- NbSe₂I₂ [C2/m]: rVV10 lowest zone-center optical phonon frequency (negative if imaginary) 46.90 cm^-1
- Mg₅VO₆ [C2/m]: MACE-MPA-0 (machine-learned potential) lowest zone-center optical phonon frequency (negative if imaginary) 216.2 cm^-1
- TiNb2C2 [Immm]: DFT-PBEsol lowest zone-center optical phonon frequency (negative if imaginary) 209.3 cm^-1, λ 0.385, electron mean free path at room temperature 6.326 nm
- SrPt₂Hg₃ [P6/mmm]: DFT-HSE06 lowest zone-center optical phonon frequency (negative if imaginary) 28.62 cm^-1
- WNi₄ [I4/mmm], in the WRh₄ lattice: DFT-r2SCAN lowest zone-center optical phonon frequency (negative if imaginary) 62.44 cm^-1
- SrMgTi₂SnO₈ [Cm]: MACE-MPA-0 (machine-learned potential) lowest zone-center optical phonon frequency (negative if imaginary) -104.5 cm^-1
- Rb₄LiH₅ [R3̄m]: DFT-PBEsol lowest zone-center optical phonon frequency (negative if imaginary) -228.0 cm^-1, mean high-frequency relative permittivity 3.203, directionally averaged long-wavelength refractive index 1.790, birefringence n_∥ − n_⊥ relative to the optic axis -0.009
- In₂Ga₂AlP₅ [Imm2]: PET-OMAD-S (machine-learned potential) lowest zone-center optical phonon frequency (negative if imaginary) 56.95 cm^-1
- Na2CdBr4 [Cmmm]: DFT-r2SCAN lowest zone-center optical phonon frequency (negative if imaginary) 52.48 cm^-1, mean high-frequency relative permittivity 2.995, directionally averaged long-wavelength refractive index 1.731
- CsZnAs [P4/nmm]: DFT (LDA) lowest zone-center optical phonon frequency (negative if imaginary) 47.42 cm^-1
- NbCu₃ [Pm3̄m]: DFT-PBEsol lowest zone-center optical phonon frequency (negative if imaginary) 89.04 cm^-1
- TaNb2 [Cmmm]: DFT-PBEsol lowest zone-center optical phonon frequency (negative if imaginary) 98.04 cm^-1, λ 1.159, electron mean free path at room temperature 2.752 nm
- ZrVS₄ [Cm]: rVV10 lowest zone-center optical phonon frequency (negative if imaginary) 88.74 cm^-1
- Ca2CuS3 [Immm]: DFT-r2SCAN lowest zone-center optical phonon frequency (negative if imaginary) 84.97 cm^-1
- NaCa₂AsO [P4/mmm]: DFT (LDA) lowest zone-center optical phonon frequency (negative if imaginary) 108.4 cm^-1
- Mg₂Zn₂S₃Se [P3m1]: DFT-PBEsol lowest zone-center optical phonon frequency (negative if imaginary) 39.77 cm^-1, direction-averaged lattice contribution to the thermal conductivity at room temperature 10.19 W/m-K, phonon thermal conductivity perpendicular to the c-axis at room temperature 11.91 W/m-K, c-axis lattice thermal conductivity at room temperature 6.742 W/m-K, lattice thermal conductivity (κ_xx + κ_yy + κ_zz)/3 at room temperature with one isotope per element 10.67 W/m-K
- Lu₃As₂S [P3̄m1]: DFT-HSE06 lowest zone-center optical phonon frequency (negative if imaginary) 75.16 cm^-1
- VMnIrNi [Pmmm], -2% axial strain in the [100] direction: DFT-r2SCAN (remark: doubtful) lowest zone-center optical phonon frequency (negative if imaginary) 158.5 cm^-1
- Mn₄Pd₃Pt [P4/mmm]: DFT-PBEsol (remark: not the ground state) lowest zone-center optical phonon frequency (negative if imaginary) 66.97 cm^-1
- Rb₂CdF₆ [Fm3̄m]: DFT-r2SCAN lowest zone-center optical phonon frequency (negative if imaginary) 79.20 cm^-1
- Cs₂ZnF₅ [P4/mmm], +2% biaxial strain parallel to (001), zero out-of-plane strain: DFT (LDA) lowest zone-center optical phonon frequency (negative if imaginary) 62.18 cm^-1
- WNiCu₂ [P4mm]: DFT-HSE06 lowest zone-center optical phonon frequency (negative if imaginary) 114.2 cm^-1
- BaCdMgTe₃ [Cmcm]: PET-MAD-S 1.6 (machine-learned potential) lowest zone-center optical phonon frequency (negative if imaginary) 35.15 cm^-1
- CaNi3Al2 [P6/mmm], at 2 GPa: DFT-r2SCAN lowest zone-center optical phonon frequency (negative if imaginary) 21.82 cm^-1